## AlPt4Fe3 (Pmmm)
DFT-r2SCAN results
highest magnetic moment on any atom: 3.29 μB
saturation magnetization: 1.11 T
abs((N_↑ − N_↓)/(N_↑ + N_↓)) at E_F: 57 %
energy change from FM to the most stable non-FM ordering: 21 meV per magnetic atom

## NiK4O4 (P4_2/nmc)
DFT-r2SCAN results
highest magnetic moment on any atom: 1.97 μB
saturation magnetization: 0.00 T
energy change from FM to the most stable non-FM ordering: -4 meV per magnetic atom

## γ-Co2SiO4
DFT-r2SCAN results
remark: the magnetic order is undecided
highest magnetic moment on any atom: 2.56 μB
experimental value: Co2SiO4 (olivine, Pnma): ordered moment = 3.3 μB (for Co, neutron diffraction)

## Mn2FeP3O12 (Pm)
r2SCAN+U results
highest magnetic moment on any atom: 3.98 μB
saturation magnetization: 0.03 T
energy change from FM to the most stable non-FM ordering: -24 meV per magnetic atom

## antiperovskite RhMn3N (Pm-3m)
DFT-r2SCAN results
highest magnetic moment on any atom: 3.17 μB
saturation magnetization: 0.00 T
abs((N_↑ − N_↓)/(N_↑ + N_↓)) at E_F: 0.00 %
energy change from FM to the most stable non-FM ordering: -193 meV per magnetic atom

## Ba24FeSn7O40 (C2)
r2SCANh results
remark: the magnetic order is undecided
highest magnetic moment on any atom: 2.94 μB
saturation magnetization: 0.03 T

## Ti4GaB2 (Cmcm)
DFT-r2SCAN results
highest magnetic moment on any atom: 0.19 μB
saturation magnetization: 0.00 T
abs((N_↑ − N_↓)/(N_↑ + N_↓)) at E_F: 0.00 %
energy change from FM to the most stable non-FM ordering: -6.3 meV per magnetic atom

## MoAl16Ga8In7O48 (C2)
DFT-r2SCAN results
remark: the magnetic order is undecided
highest magnetic moment on any atom: 1.80 μB
saturation magnetization: 0.04 T
energy change from FM to the most stable non-FM ordering: 0.0 meV per magnetic atom

## MnZr(BO3)2 (R-3)
r2SCAN+U results
highest magnetic moment on any atom: 4.33 μB
saturation magnetization: 0.00 T
energy change from FM to the most stable non-FM ordering: -1 meV per magnetic atom

## Al5FeHf (P4/mmm)
DFT-r2SCAN results
highest magnetic moment on any atom: 1.27 μB
saturation magnetization: 0.00 T
abs((N_↑ − N_↓)/(N_↑ + N_↓)) at E_F: 0.00 %
energy change from FM to the most stable non-FM ordering: -35 meV per magnetic atom

## CoMgP2O7 (C2)
r2SCAN+U results
highest magnetic moment on any atom: 2.64 μB
saturation magnetization: 0.00 T
energy change from FM to the most stable non-FM ordering: -2 meV per magnetic atom

## Sc7Ru2Te2 (Imm2)
DFT-r2SCAN results
remark: the magnetic order is undecided
highest magnetic moment on any atom: 0.38 μB
saturation magnetization: 0.07 T
abs((N_↑ − N_↓)/(N_↑ + N_↓)) at E_F: 16 %

## AlGaFe (I4mm)
DFT-r2SCAN results
highest magnetic moment on any atom: 1.36 μB
saturation magnetization: 0.00 T
abs((N_↑ − N_↓)/(N_↑ + N_↓)) at E_F: 0.00 %
energy change from FM to the most stable non-FM ordering: -140 meV per magnetic atom

## Ni3Ba2N2 (Aea2)
DFT-r2SCAN results
remark: the magnetic order is undecided
highest magnetic moment on any atom: 0.38 μB
saturation magnetization: 0.10 T
abs((N_↑ − N_↓)/(N_↑ + N_↓)) at E_F: 5 %
energy change from FM to the most stable non-FM ordering: 0.0 meV per magnetic atom

## Co2Ca2Br (P6_3/mmc)
DFT-r2SCAN results
remark: the magnetic order is undecided
highest magnetic moment on any atom: 1.62 μB
saturation magnetization: 0.24 T
abs((N_↑ − N_↓)/(N_↑ + N_↓)) at E_F: 2 %
energy change from FM to the most stable non-FM ordering: 1 meV per magnetic atom

## TaFeGe (Pnma)
r2SCAN+rVV10 results
highest magnetic moment on any atom: 2.48 μB
saturation magnetization: 0.00 T
abs((N_↑ − N_↓)/(N_↑ + N_↓)) at E_F: 0.00 %
energy change from FM to the most stable non-FM ordering: -47 meV per magnetic atom